First-principles data

We ran MACE-MPA-0 (machine-learned potential) on Li4MoFe3P4 (Amm2) and found that its volume is 14.1 Å³ per atom. When HfTi₅N₆ (No. 2) (-2.4% equibiaxial strain in (100)) is calculated with MACE-MPA-0 (machine-learned potential), the volume is 9.6 Å³ per atom.